First-principles data

ZrTi<sub>4</sub>Co (P4/mmm) | LDA (VWN) | magnetization M: 0.00 μB per atom